Computed values

## CoCuInSb (Pmn21, orthorhombic), +2.4% (001) biaxial strain
optB88-vdW results
calculated band gap: 0.0 eV

## YScSi2O7 (C2, monoclinic), +1% (001) biaxial strain
GGA-PBEsol results
calculated band gap: 4.5 eV

## ZnTe (zinc telluride)
r2SCAN meta-GGA results
calculated band gap: 1.8 eV
measured: band gap 2.26 eV (bulk)

## Al2Se2ClBr (Pmm2), -2.4% biaxial strain in the (001) plane
PBE+D3 results
calculated band gap: 0.9 eV

## Cs2ClBr (P4mm, tetragonal)
PBE0@PBE results
calculated band gap: 6.3 eV

## HfVN2 (P-6, hexagonal)
r2SCAN meta-GGA results
calculated band gap: 0.0 eV

## ScAlTe2H2 (Pmm2)
GGA-PBE results
calculated band gap: 0.0 eV

## LaAsO4 (I41/amd)
PBE+D3(BJ) results
calculated band gap: 3.5 eV